Crystal & Space group & Theory & Result \\
\hline
RbFeScF6 & C2, #5 & r2SCAN+U & avg. spin mag. moment per Fe (own + induced) 4 Bohr magnetons \\
Ca2Fe2P2N & C2/m & DFT (r2SCAN) & avg. spin mag. moment per Fe (own + induced) 3.12 Bohr magnetons \\
C10H16CoO10 & P-1, #2 & r2SCAN+U+rVV10 & avg. spin mag. moment per Co (own + induced) 3 Bohr magnetons \\
SrRuO4 & I41/amd & DFT (r2SCAN) & avg. spin mag. moment per Ru (own + induced) 2 Bohr magnetons \\
CsZnCrSe3 & P2_1/m, #11 & r2SCAN+rVV10 & avg. spin mag. moment per Cr (own + induced) 3 Bohr magnetons \\
SrCaMnTiO6 & Pma2, #28 & r2SCAN+U & avg. spin mag. moment per Mn (own + induced) 3 Bohr magnetons \\
CuZnP2O7 & P-1, #2 & r2SCAN+U & avg. spin mag. moment per Cu (own + induced) 1 Bohr magnetons \\
EuCuP & P6_3/mmc, #194 & r2SCAN+U & avg. spin mag. moment per Eu (own + induced) 7.01 Bohr magnetons \\